First-principles data

| Formula | System | Theory | Remark | Energy of the pre-reaction complex relative to the gas-phase molecule and the bare glass [eV] |
|---|---|---|---|---|
| non-crystalline Hf2Si2O5N2 | reaction Hf-O + HCl → Hf-Cl + H-O of one molecule with one Hf-O bond, at one 2.02 Å bond picked for a low transition state, with the attacked Hf bonded to 3 O and 2 N, and the leaving O to 1 Si and 1 Hf at an angle of 104° to the bond | rev-vdW-DF2 on r2SCAN+rVV10 geometries | not checked against measurements; a learned potential made the glass; the search is unsure in glasses with a metal | 0.28 |
| non-crystalline GeSe | reaction Ge-Ge + CH3OH → Ge-OCH3 + H-Ge of one molecule with one Ge-Ge bond, at one 2.55 Å bond picked for a low transition state, with the attacked Ge bonded to 1 Se and 3 Ge, and the leaving Ge to 3 Se and 1 Ge at angles of 110°, 110° and 127° to the bond | PBE0-D3(BJ) on r2SCAN+rVV10 geometries | not checked against measurements; a learned potential made the glass; other bonds change too | 0.59 |
| borosilicate glass with four B to 15 Si (modelled as Si30B8O72) | reaction Si-O + NH3 → Si-NH2 + H-O of one molecule with one Si-O bond, at one 1.62 Å bond picked for a low transition state, with the attacked Si bonded to 4 O, and the leaving O to 1 B and 1 Si at an angle of 126° to the bond | r2SCAN+rVV10 | not checked against measurements; the glass is a bond-switching model | -0.26 |
| amorphous GeSe2 | reaction Ge-Se + HBr → Ge-Br + H-Se of one molecule with one Ge-Se bond, at one 2.51 Å bond picked as typical, with the attacked Ge bonded to 3 Se and 1 Ge, and the leaving Se to 3 Ge at angles of 105° and 111° to the bond | r2SCAN on r2SCAN+rVV10 geometries | not checked against measurements; a learned potential made the glass | -0.23 |
| non-crystalline GeS2 | reaction S-S + HBr → S-Br + H-S of one molecule with one S-S bond, at one 2.05 Å bond picked for a low transition state, with the attacked S bonded to 1 S and 1 Ge, and the leaving S to 1 S and 1 Ge at an angle of 101° to the bond | r2SCAN on r2SCAN+rVV10 geometries | not checked against measurements; a learned potential made the glass | -0.16 |
| hydrogenated amorphous silicon carbide (SiC:H) with 42% H (modelled as Si40C44H60) | reaction Si-CH3 + H2S → Si-SH + CH4 of one molecule with one Si-CH3 bond, at one 1.87 Å bond picked for a low transition state, with the attacked Si bonded to 1 H and 3 C, and the leaving C to 3 H and 1 Si at angles of 107°, 112° and 114° to the bond | PBE0-D3(BJ) on r2SCAN+rVV10 geometries | not checked against measurements; the glass is a bond-switching model | -0.15 |
| Si22C22O33H66 model of organosilicate glass (SiCOH) with a methyl-to-silicon ratio of 1 | reaction Si-CH3 + H2S → Si-SH + CH4 of one molecule with one Si-CH3 bond, at one 1.84 Å bond picked as typical, with the attacked Si bonded to O at 1.63, O at 1.63, O at 1.63 and C at 1.84 Å, and the leaving C to 3 H and 1 Si at angles of 111°, 111° and 111° to the bond | rev-vdW-DF2 on r2SCAN+rVV10 geometries | not checked against measurements; the glass is a bond-switching model | 0.02 |
| non-crystalline As2Se3 | reaction Se-Se + H2O → Se-OH + H-Se of one molecule with one Se-Se bond, at one 2.37 Å bond picked as typical, with the attacked Se bonded to 1 Se and 1 As, and the leaving Se to 1 Se and 1 As at an angle of 101° to the bond | r2SCAN on r2SCAN+rVV10 geometries | not checked against measurements; a learned potential made the glass | -0.09 |
| H-free amorphous silicon oxycarbide with 9 at.% C (Si42C10O64 model) | reaction Si-O + H2S → Si-SH + H-O of one molecule with one Si-O bond, at one 1.68 Å bond picked for a low transition state, with the attacked Si bonded to 3 O and 1 C, and the leaving O to 2 Si at an angle of 125° to the bond | r2SCAN+rVV10 | not checked against measurements; the glass is a bond-switching model | -0.49 |
| B- and P-doped silica glass with B:P:Si = 3:2:14 (simulated as Si28B6P4O75) | reaction P-O + HBr → P-Br + H-O of one molecule with one P-O bond, at one 1.56 Å bond picked for a low transition state, with the attacked P bonded to 4 O, and the leaving O to 1 B and 1 P at an angle of 110° to the bond | r2SCAN on r2SCAN+rVV10 geometries | not checked against measurements; the glass is a bond-switching model; other bonds change too; the molecule is no longer intact at the start; includes a lasting rearrangement of the glass | -0.04 |
| silicon-rich hydrogenated amorphous silicon nitride (SiN:H) with 13% H (modelled as Si52N56H16) | reaction Si-Si + HCl → Si-Cl + H-Si of one molecule with one Si-Si bond, at one 2.28 Å bond picked as typical, with the attacked Si bonded to 2 N and 2 Si, and the leaving Si to 2 N and 2 Si at angles of 86°, 102° and 119° to the bond | rev-vdW-DF2 on r2SCAN+rVV10 geometries | not checked against measurements; the glass is a bond-switching model | 0.21 |
| organosilicate glass (SiCOH) with CH3/Si = 1/3 (Si30C10O55H30 model) | reaction Si-O + H2S → Si-SH + H-O of one molecule with one Si-O bond, at one 1.63 Å bond picked for a low product, with the attacked Si bonded to 3 O and 1 C, and the leaving O to 2 Si at an angle of 151° to the bond | rev-vdW-DF2 on r2SCAN+rVV10 geometries | not checked against measurements; the glass is a bond-switching model | 0.09 |
| a-Si:H supercell of composition H12Si108 (hydrogen atomic fraction 10%) | reaction Si-Si + CH3OH → Si-OCH3 + H-Si of one molecule with one Si-Si bond, at one 2.38 Å bond picked as typical, with the attacked Si bonded to 4 Si, and the leaving Si to 4 Si at angles of 96°, 110° and 131° to the bond | r2SCAN+rVV10 | not checked against measurements; a learned potential made the glass; some cells of the glass have a lower form | -0.12 |
| non-crystalline HfSiO4 | reaction Si-O + NH3 → Si-NH2 + H-O of one molecule with one Si-O bond, at one 1.62 Å bond picked as typical, with the attacked Si bonded to 4 O, and the leaving O to 2 Si at an angle of 138° to the bond | rev-vdW-DF2 on r2SCAN+rVV10 geometries | not checked against measurements; a learned potential made the glass; other bonds change too; the search is unsure in glasses with a metal | -0.01 |
| non-crystalline ZrO2 | reaction Zr-O + H2S → Zr-SH + H-O of one molecule with one Zr-O bond, at one 2.01 Å bond picked for a low transition state, with the attacked Zr bonded to 6 O, and the leaving O to 3 Zr at angles of 99° and 151° to the bond | r2SCAN+rVV10 | not checked against measurements; a learned potential made the glass; other bonds change too; the search is unsure in glasses with a metal | 1.12 |
| amorphous InGaZnO4 | reaction In-O + NH3 → In-NH2 + H-O of one molecule with one In-O bond, at one 2.13 Å bond picked as typical, with the attacked In bonded to 5 O, and the leaving O to 1 Ga, 2 Zn and 1 In at angles of 110°, 114° and 116° to the bond | r2SCAN+rVV10 | not checked against measurements; a learned potential made the glass; other bonds change too; the search is unsure in glasses with a metal | -0.12 |
| amorphous hydrogenated carbon (a-C:H) containing 36 at.% hydrogen (C96H54 model) | reaction C=C + HBr → C(Br)-CH of one molecule with one C=C bond, at one 1.34 Å bond picked as typical, with the attacked C bonded to 1 H and 2 C, and the double bond's other C to 3 C at angles of 113° and 127° to the bond | PBE0-D3(BJ) on r2SCAN+rVV10 geometries | not checked against measurements; the glass is a bond-switching model | -0.13 |